compound; space group; system; functional; average nearest-neighbor distance [Å]; shortest bond length from Sb to its first coordination sphere [Å]; maximum first-shell bond length around antimony [Å]
orthorhombic AlIn2As2Sb; Imm2; (010) biaxial strain, ε∥ = +2.4%, ε⊥ = 0; DFT-PBEsol; 2.641; 2.677; 2.821